Calculated properties

According to r2SCAN, CoSbSe (space group P213) has a B/G ratio of 1.30, a longitudinal speed of sound of 5.29 km/s, a vt of 3.26 km/s, a mean sound speed of 3.60 km/s, a Debye temperature TD of 408 K and a minimum lattice thermal conductivity κ_min of 0.96 W m⁻¹ K⁻¹.
At the r2SCAN level, holmium copper silicide (HoCuSi) (space group P63/mmc) shows a hyperbolic bandwidth of 0.18 eV and an average interband ε₂ between 800 and 2500 nm of 31.
According to r2SCAN, the La-Mg-Ir-Ga compound La2MgIr4Ga3 (space group P-4m2) has a reflectance trough wavelength of 560 nm and a reflectivity at the dip of 51 %.
According to r2SCAN, MgHf5Zn6 (space group Immm) has a principal component of the electric field gradient at the magnesium site of -0.53 ×10²¹ V/m², an electric field gradient asymmetry η at the magnesium nucleus of 0.44, a Mg NQCC (absolute value) of 2.54 MHz and a highest NQR transition frequency for Mg of 0.735 MHz.
At the r2SCAN level, the Sc-Mg-Ag compound Sc3Mg4Ag (space group P4/mmm) shows a formation enthalpy of -0.07 eV atom⁻¹.
According to r2SCAN, the Ca-Al compound CaAl3 (space group R-3m) has a lightness (L*) of 85, an a* of 1, a yellowness (b*) of 1 and a chroma in the CIE L*a*b* colour space of 1.
At the r2SCAN level, the Pd-Cu-Zn compound Pd2CuZn5 (space group I4/mmm) shows a lightness (L*) of 90, an a* of -2, a yellowness (b*) of 16 and a chroma in the CIE L*a*b* colour space of 17.
According to HSE06, cesium mercury cadmium fluoride (CsHgCdF6) (space group C2/m) has a theoretical minimum direct energy gap of 1.92 eV and a theoretical band gap including spin-orbit coupling of 1.89 eV.
At the r2SCAN level, Rb2TlZrOF5 (space group I4mm) shows an electronic band gap at the r2SCAN level without SOC of 4.50 eV.
According to r2SCAN+U, potassium copper iron fluoride (K2Cu3FeF12) (space group P1) has an average Bader volume of K of 21.8 Å^3, an average Bader volume of Cu of 8.3 Å^3, an average Bader volume of Fe of 7.1 Å^3 and an average Bader volume of F of 14.7 Å^3.
At the r2SCAN level, PdGeTe (space group Pca21) shows an unscreened Drude ħω_p of 1.64 eV, a lowest bare plasma energy over all polarisations of 1.53 eV, a lowest volume plasmon energy Ep of 17.66 eV, a solar absorptance αs (opaque) of 42 %, a visible light transmittance of a 10 nm film of 15 % and a hyperbolic bandwidth of 0.00 eV.
At the r2SCAN+rVV10 level, Cs2Pt3USe6 (space group Fmmm) shows a depth of the opposite-spin VBM below the overall VBM of 0.39 eV and a fully spin-polarised energy range at the bottom of the conduction band of 0.62 eV.
According to r2SCAN shifted to the HSE06 gap, Mg2RhO2(BO3) (space group Pbam) has an absorption threshold for vertical transitions at α = 1 μm⁻¹ of 3.84 eV, a theoretical blueshift of the absorption onset from the bandgap of 0.30 eV, an absorption threshold for vertical transitions at α = 10 μm⁻¹ of 4.03 eV, an α_dir(589 nm) of 0.00 per μm and a η_max of an ideal 0.5 μm thick solar cell (direct transitions only) of 0.3 %.
At the r2SCAN level, barium gold germanide (Ba2Au5Ge2) (space group P4/mmm) shows a DOS at EF with SOC of 0.37 per eV per atom.
According to r2SCAN, the Th-Fe compound Th7Fe3 (space group P63mc) has a density of states at the Fermi level of 1.03 per eV per atom.
At the r2SCAN level, Sc6Ga2Al (space group P-62m) shows a magnetic moment per atom of 0.36 Bohr magnetons per atom.